1. Ta3Si5C8 (space group Pm), Ga substituting for Si (site 4 of 5), 1 in 10: PET-OMAD-S (machine-learned potential) energy of substitution 0.4 eV
2. CoTl2GeO6 (space group R3), Pb substituting for Tl (site 2 of 2), 1 in 8: r²SCAN+rVV10 (remark: doubtful: it includes the strain energy of another functional's geometry) energy of substitution -0.4 eV
3. BaClH$_5$O$_3$ (space group P4/nmm), lutetium at the barium position, substitution level 1/4: HSE06+D3(BJ) (remark: doubtful: it includes the strain energy of another functional's geometry) energy of substitution 3.7 eV
4. Ni2GaSi (space group P4/mmm), Co substituting for Ni, 1 in 16: PBEsol energy of substitution -0.1 eV